{"formula": "AgReO₄", "sg": "Cmcm, orthorhombic", "case": "element: O", "xc": "r2SCAN", "average O 1s screening shift [eV]": 1.23}
{"formula": "Sr₂AgO₃", "sg": "Immm, orthorhombic", "case": "element: O", "xc": "r2SCAN", "average O 1s screening shift [eV]": 0.36}